Calculated properties

crystal; symmetry; system; method; remark; result
α-cristobalite SiO2(101) with a single-silanol density of 4.9 nm⁻²; -; "reaction Sn-O-H* + AlMe3 → Sn-O-AlMe2* + CH4 (next cycle's ligand exchange; following O-H* + SnCl4 → O-SnCl3* + HCl and then O-SnCl3* + H2O → O-SnCl2(OH)* + HCl and then O-SnCl2(OH)* + H2O → O-SnCl(OH)2* + HCl and then O-SnCl(OH)2* + H2O → O-Sn(OH)3* + HCl; the grafted Sn is bonded to one O and one OH of the surface), A_cell = 1.63 nm²"; RPBE//r2SCAN+rVV10; "r2SCAN+rVV10 missed its lab check on barriers; the starting surface has a lower form"; "activation energy E_a measured from the adsorbed state 0.19 eV; relative energy of the TS (separated reactants = 0) -0.05 eV; backward activation energy from the adsorbed product complex 1.63 eV"
wurtzite BeO; -; Au_Be center, at the chemical-potential limit giving the lowest formation energy, Δμ(Au) = 0 eV, Δμ(Be) = -4.85 eV (elemental references); r2SCAN with HSE06 band edges; "not converged with the cell's size; not checked against measurements"; "E_form at the VBM (q = +1) 3.55 eV; E_form at the VBM (q = 0) 6.25 eV; E_form at the VBM (q = -1) 9.86 eV; E_form at the VBM (q = -2) 17.83 eV; formation energy (E_F = E_g/2) 5.08 eV"
HfZrO4; Pc; N on O's site next to W on Hf's site, polar orthorhombic phase, Hf and Zr in alternate (001) planes, charge -1, spin 1, on the O site with 2 Hf and 2 Zr at a mean 2.19 Å, about C1 symmetry, nucleus: Zr with 6 O at 2.07 to 2.27 Å and 1 N at 2.09 Å, 3.4 Å from the atom with the most spin; PBEsol on HSE06 geometries; not checked against measurements; quadrupole interaction constant eQV_zz/h for zirconium-91 28.5 MHz
baddeleyite-type HfO2; -; P_O center, 4e site, 3 Hf + 1 O neighbors, mean distance 2.19 Å; r2SCAN with HSE06 band edges; "an unsure finite-size correction; the host's gap may be too narrow; this method missed its lab check"; "(5+/7+) transition level above the valence band 1.76 eV; (5+/7+) transition level below the conduction band 3.93 eV"
amorphous In-Ga-Zn oxide (In:Ga:Zn = 2:1:1); -; "O atom (bonded to 1 In, 1 Ga and 1 Zn; 2.76 Å from the defect) at an O vacancy holding one H (charge -1; as H on metal; the missing O was bonded to 1 In, 1 Ga and 1 Zn; nearest metals Zn at 1.5 Å, Ga at 1.8 Å, In at 2.0 Å, Ga at 2.7 Å and Zn at 3.5 Å)"; r²SCAN; "such values missed their lab check; a learned potential made the glass; the structure isn't a minimum in HSE06; it may ionize in a larger cell; metals trap two of the electrons, and in HSE06 such forms are almost never as stable as charge +1"; "¹⁷O NMR quadrupolar coupling parameter C_Q 3.91 MHz; quadrupolar asymmetry 0.52"
(0001)-oriented β-Si3N4 with 6.0 NH2 and 6.0 NH surface species per nm²; -; band of the symmetric C-H stretch of CH3 bonded to C (one mode per cell) at the reacting site after the step N-H* + Ru(EtCp)(dmpd) → N-Ru(EtCp)* + Hdmpd (dmpd = 2,4-dimethylpentadienyl), 1.5 nm² per periodic cell; PBEsol; "not checked against measurements; the product may have lower forms"; absolute IR intensity A per cell (E-field perpendicular to the surface) 0.2 km/mol
ScAl7N8; Cm; Pb on Sc's site, an ordered alloy; DD-RSH-CAM; -; "Pb–N nearest-neighbour bond length for charge +1 2.09 Å; Δr(Pb) from the lattice site, q = +1 0.05 Å; Pb–N nearest-neighbour bond length for charge 0 2.19 Å; Δr(Pb) from the lattice site, q = 0 0.12 Å; Pb–N nearest-neighbour bond length for charge -1 2.22 Å; Δr(Pb) from the lattice site, q = -1 0.18 Å"
CHCHCHCHC* + O* → CCHCHCHC* + OH* on Pt(111); -; -; harmonic transition-state theory on optB88-vdW//rev-vdW-DF2; the same calculation in rev-vdW-DF2 missed its lab check on barriers; "base-10 logarithm of the per-site forward rate constant in s⁻¹ at 200 °C and unit coverages 0.4; base-10 logarithm of the per-site forward rate constant in s⁻¹ at 300 °C and unit coverages 2.6; base-10 logarithm of the per-site forward rate constant in s⁻¹ at 400 °C and unit coverages 4.2; lg(k_rev/s⁻¹) at 300 °C, site-normalised, unit coverages -0.8"
fluorinated wurtzite ZnO(10-10), with 11.9 F per nm²; -; "C atom (in C2H6Al; bonded to 3 H and Al) of reacted AlMe2Cl (split into C2H6Al (on F, O and Zn) and Cl (on Zn)), coverage 0.75 per nm²"; r2SCAN ΔSCF on r2SCAN+rVV10 geometries; "not checked against measurements; the surface is metastable, as it has a lower form; other products may be lower"; "shift in C 1s binding energy from that of C bonded to 3 H and Al in gas-phase dimethylaluminum chloride (DMAC) -0.96 eV; C 1s initial-state shift with respect to C bound to 3 H and Al in the gas-phase AlMe2Cl molecule 0.01 eV; C 1s core-level shift, final-state (screening) term, referenced to C bound to 3 H and Al in gaseous Al(CH3)2Cl -0.97 eV"
molybdenum vacancy near the interface of amorphous HfO2 on monolayer MoS2; -; monolayer MoS2 side of interface 2, 3.1 Å in, site with 6 S neighbours; HSE06+D3(BJ); "one site in one model; the carrier is trapped on other atoms nearby; not converged with the cell's size; this method missed its lab check"; "Fermi level at the +1/-1 charge-state crossover, relative to the monolayer MoS2 VBM 1.08 eV; depth of the (+1/-1) trap level below the conduction band edge of monolayer MoS2 1.04 eV; +1/-1 CTL referenced to the VBM of amorphous HfO2 2.00 eV; trap depth below the conduction band of amorphous HfO2, +1/-1 transition 3.55 eV; Fermi level at the -1/-2 charge-state crossover, relative to the monolayer MoS2 VBM 1.45 eV; depth of the (-1/-2) trap level below the conduction band edge of monolayer MoS2 0.67 eV"
bare (110)-oriented RuO2 surface; -; ordered monolayer of the amine C18H39N (R-NH2 → RNH2*, R = octadecyl), 1-molecule cell, 2.55 molecules/nm²; rev-vdW-DF2; "r2SCAN+rVV10's magnetism here may be an artefact; without spin, though the layer may be magnetic"; "gauche defect count of the molecular tails 0 per cell; mean number of surface anchoring bonds 1 per molecule; adsorbate–substrate bond distance r(N–Ru) 2.16 Å"
rhombohedral Bi2Te3; -; Zn_i center; HSE06; -; Zn–Te nearest-neighbour bond length for charge +2 2.59 Å
bare Ir(111); -; "band of the skeletal bend at N bonded to two C and two Ir (mixed with the skeletal bend at Ir bonded to 9 Ir and N; the 3rd highest in wavenumber of 3 such; one mode per cell) at the reacting site after the step Ti(NMe2)4 → Ti(NMe2)3* + NMe2*, 1.0 nm² cell"; r2SCAN+rVV10; "not checked against measurements; the product may have lower forms"; absolute IR intensity A per cell (E-field perpendicular to the surface) 0.1 km/mol
GaAs; -; Mo_i center, ground-state configuration in each charge state; HSE06; -; "CTL (+2/+1) referenced to the valence band edge, cell volume changed hydrostatically by -1.5% 0.347 eV; CTL (+2/+1) referenced to the valence band edge, cell volume changed hydrostatically by +1.5% 0.398 eV; thermodynamic transition level +2/+1 above the valence band edge for -2% biaxial strain on (001), in the most stable defect orientation 0.261 eV; thermodynamic transition level +2/+1 above the valence band edge for +2% biaxial strain on (001), in the most stable defect orientation 0.293 eV; (+2/+1) charge transition level above the VBM at -1% strain under uniaxial stress along [110], most favorable defect orientation 0.306 eV; (+2/+1) charge transition level above the VBM at +1% strain under uniaxial stress along [110], most favorable defect orientation 0.346 eV"
amorphous In-Ga-Zn-O (In:Ga:Zn = 1:3:2); -; "O atom (bonded to 2 Ga and 1 Zn; 2.79 Å from the defect) at an O vacancy (charge +2; the missing O was bonded to 1 In and 2 Ga; nearest metals Ga at 2.4 Å, In at 2.5 Å, Ga at 2.5 Å, Zn at 2.9 Å and Zn at 3.3 Å)"; r²SCAN; "such values missed their lab check; a learned potential made the glass"; "¹⁷O NMR quadrupolar coupling parameter C_Q 3.84 MHz; quadrupolar asymmetry 0.56"
Pca2₁ Hf0.5Zr0.5O2 with 3.12% Ba on cation sites, compensated by vacancies on 1.56% of O sites; -; (001) film with ε_xx = ε_yy = +2% in the film plane, one Zr16Hf15BaO63 SQS supercell, homogeneous reversal, former spacer layers carrying the polarization afterwards and former polar layers acting as spacers; HSE06 on r2SCAN+rVV10 geometries; "not checked against measurements; the path passes a structure below both polar states; may be too low, as this method's own top may lie elsewhere"; ΔE_sw (switching barrier) 13.3 meV per formula unit
amorphous In-Ga-Zn-O (In:Ga:Zn = 1:4:1); -; "Ga atom (bonded to 4 O; 3.26 Å from the defect) at interstitial H (charge +1; as a hydroxyl; nearest metals Ga at 2.3 Å, Ga at 2.6 Å, In at 2.7 Å, Zn at 3.0 Å and Ga at 3.2 Å)"; r²SCAN; "not checked against measurements; a learned potential made the glass; without the cell's charged background, about 0.2 eV higher per unit of positive charge; with the core hole its sign may differ"; "initial-state Ga 1s core-level binding energy shift relative to the Ga average in the defect-free film 0.61 eV; Ga 1s binding energy shift in the initial-state approximation, relative to the same atom without the defect 0.22 eV"
initially bare HfN(100), after adsorbing 1.2 F per nm²; -; 0.81 nm² cell; RPBE//r2SCAN+rVV10; -; "work function Φ 2.82 eV; Δφ vs. the unmodified surface 0.60 eV"
amorphous In-Ga-Zn-O (In:Ga:Zn = 4:1:1); -; "In atom (bonded to 5 O and 1 H; to 6 O without the defect; 1.80 Å from the defect) at interstitial H (charge -1; as H on metal; nearest metals Zn at 1.7 Å, In at 1.8 Å, Ga at 2.8 Å, In at 3.3 Å and In at 3.4 Å)"; r²SCAN; "such values missed their lab check, which had only other elements; a learned potential made the glass; usually not the lowest form at this charge"; "C_Q (e²qQ/h) of ¹¹⁵In -296 MHz; quadrupolar asymmetry 0.69"
RhCl(CO)2 + PH3 → RhH(PH2)Cl(CO)2 (gas phase, oxidative addition); -; -; transition-state theory with Eckart tunneling on CCSD(T)//ωB97X-D3(BJ); "the same calculation in ωB97M-V missed its lab check on rates; overstated, as the saddle lies below the reactants; may be far slower at low pressure; the pair may be trapped as a complex; its basis overbinds saddles with such heavy atoms, so the barrier is probably too low"; "log10 of the high-pressure-limit rate constant (cm³ molecule⁻¹ s⁻¹) at 100 °C -9.4; log10 of the high-pressure-limit rate constant (cm³ molecule⁻¹ s⁻¹) at 200 °C -9.6; log10 of the high-pressure-limit rate constant (cm³ molecule⁻¹ s⁻¹) at 300 °C -10.0; log10 of the high-pressure-limit rate constant (cm³ molecule⁻¹ s⁻¹) at 400 °C -10.4"
gaseous SiMe3(acac); -; name: (acetylacetonato)trimethylsilane; binary-encounter-Bethe (BEB) theory on G0W0 levels//ωB97X-D3(BJ); not checked against measurements; "electron-impact ionization rate constant (Maxwellian EEDF, T_e = 2 eV) 5.6e-16 m³/s; electron-impact ionization rate constant (Maxwellian EEDF, T_e = 3 eV) 4.8e-15 m³/s; electron-impact ionization rate constant (Maxwellian EEDF, T_e = 5 eV) 3.3e-14 m³/s; electron-impact ionization rate constant (Maxwellian EEDF, T_e = 10 eV) 1.8e-13 m³/s"
α-Al2O3; -; Y_Al–Y_Al center, charge -1, spin 1/2, about C1 symmetry, nucleus: Al with 6 O at 1.81 to 1.99 Å, 4.73 Å from the atom with the most spin; HSE06; the isotropic part lacks core polarization; "isotropic ²⁷Al HFCC 46.1 MHz; ²⁷Al anisotropic hyperfine constant b (A∥ = a + 2b) 1.47 MHz"
bare Rh(111); -; band of the up-and-down vibration of H bonded to three Rh (2 modes per cell) at the reacting site after the step H2 → H* + H* (H2 dissociates at a bond to H), 1.0 nm² cell; r2SCAN+rVV10; "such values missed their lab check in r2SCAN+rVV10; the product may have lower forms"; "intensity-weighted average harmonic wavenumber 1126 cm^-1; harmonic band position after H → D exchange 796 cm^-1"
a-InGaZnO4 cooled at a rate of 3 × 10¹² K/s; -; "O atom (bonded to 1 In, 1 Ga and 1 Zn; 3.30 Å from the defect) at an O vacancy with one H 2.1 Å away (charge -1; as H on metal; the missing O was bonded to 2 In, 1 Ga and 1 Zn; the metals nearest to the vacant site are In at 1.3 Å, In at 2.1 Å, Ga at 2.3 Å, Zn at 2.7 Å and Ga at 3.4 Å)"; r²SCAN; "not checked against measurements; a learned potential made the glass; metals trap two of the electrons, and in HSE06 such forms are almost never as stable as charge +1; without the cell's charged background, about 0.2 eV higher per unit of positive charge; with the core hole its sign may differ"; "initial-state O 1s core-level binding energy shift relative to the O average in the defect-free film -0.10 eV; O 1s binding energy shift in the initial-state approximation, relative to the same atom without the defect -0.15 eV"
pristine Si0.5Ge0.5(100) with buckled dimers in a p(2×2) arrangement; -; "Si atom (in Cl5Si2; bonded to 3 Cl and Si) of reacted Si2Cl6 (split into Cl5Si2 (on Ge) and Cl (on Si)), adsorption density 0.82 nm⁻²"; r2SCAN ΔSCF on r2SCAN+rVV10 geometries; "not checked against measurements; one random arrangement of the alloy; other products may be lower"; "Si 2p3/2 binding energy shift relative to Si bonded to 3 Cl and Si in gas-phase Si2Cl6 -1.38 eV; Si 2p3/2 BE shift due to initial-state effects (ref. Si bound to 3 Cl and Si in Si2Cl6 vapour) 0.27 eV; relaxation contribution to the Si 2p3/2 chemical shift, referenced to silicon bonded to 3 Cl and one Si in the free Si2Cl6 molecule -1.65 eV"
C; Fd-3m, #227; Na_C center, charge 0, spin 3/2, about Td symmetry, nucleus: C with 4 C at 1.54 to 1.55 Å, 2.54 Å from the atom with the most spin, mean of 12 alike; HSE06; -; "carbon-13 contact hyperfine coupling 3.64 MHz; b(¹³C) (where A∥ = a + 2b) -0.44 MHz; integrated spin magnetization in the atom's Voronoi volume 0.014 electrons; s-orbital spin population in the atom's PAW sphere 0.002 electrons; PAW-sphere p spin population of the atom 0.010 electrons"
NbSi2; P6_222, #180; Ti solute, element-rich limits at μ_i = μ_i(pure element) or where a vacancy formation energy reaches zero, other compounds neglected; r²SCAN; not checked against measurements; "activation energy for interstitial diffusion at equilibrium under Nb-rich conditions, referenced to the most stable site 4.34 eV; activation energy for interstitial diffusion at equilibrium under Si-rich conditions, referenced to the most stable site 5.95 eV"
the gas-phase dissociative ionization e⁻ + SiF2(NHtBu) → SiF(NHtBu)⁺ + F + 2 e⁻; -; -; CCSD(T)//ωB97X-D3(BJ); not checked against measurements; thermochemical onset at 0 K 13.26 eV
non-crystalline In-Ga oxide of metal composition In:Ga = 1:1; -; "O atom (bonded to 4 In; 3.24 Å from the defect) at an O vacancy (charge +2; the missing O was bonded to 3 In; nearest metals In at 2.7 Å, In at 2.7 Å, Ga at 2.8 Å, In at 2.9 Å and In at 3.2 Å)"; r²SCAN; "such values missed their lab check; a learned potential made the glass"; "¹⁷O NMR quadrupolar coupling parameter C_Q -2.16 MHz; quadrupolar asymmetry 0.45"
the aqueous cleavage of the Si-O bond of Si(CH=CH2)(CH3)2-OSiH3 (a cluster model of a silylated oxide or low-k film) by HF with H3O⁺; -; 3 further explicit waters, etchant at 1 mol/L, its parts already together, direct path with no adduct; ωB97M-V/SMD//B3LYP-D4; this method missed its lab check; "G(reactant complex) − G(separated reactants) at 25 °C 27.1 kJ/mol; free energy of activation for Si–F bond formation with Si–O bond cleavage and 3 hydrogen transfers at 25 °C, measured from the isolated reactants 79.0 kJ/mol; relative Gibbs energy of the post-reaction complex (25 °C, separated reactants as zero) 10.4 kJ/mol"
cubic Y2O3; Ia-3, #206; Zr_Y center, defect charge -1, Y site with CN = 6, host d(Y–O) = 2.25–2.33 Å; r²SCAN; -; "avg. Bader charge (3 O sites, 2.1 Å from defect center) -1.44 e; Bader effective charge of an individual O atom at a distance of 2.2 Å from the defect center -1.46 e; Bader effective charge of an individual O atom at a distance of 2.3 Å from the defect center -1.46 e; Bader effective charge of an individual O atom at a distance of 2.7 Å from the defect center -1.45 e; Bader charge of one Y atom 3.5 Å from the defect center (lower value of the 2 types at that distance) 2.09 e; Y Bader charge averaged over 4 atoms of the type with the higher signed value among 2 types 3.5 Å from the defect center 2.19 e"
hexagonal La2O3; P-3m1; Sb on La's site, charge -1, spin 1/2, about Cs symmetry, nucleus: O with 1 Sb at 2.16 Å and 3 La at 2.34 to 2.48 Å, 2.16 Å from the atom with the most spin, mean of 2 alike; PBEsol on HSE06 geometries; this charge is never the stable one; "isotropic ¹⁷O hyperfine constant A_iso -19.9 MHz; anisotropic ¹⁷O hyperfine coupling constant b (A∥ = a + 2b) -11.4 MHz; electric quadrupole interaction constant eQV_zz/h of O-17 -2.39 MHz; integrated spin magnetization in the atom's Voronoi volume 0.089 electrons"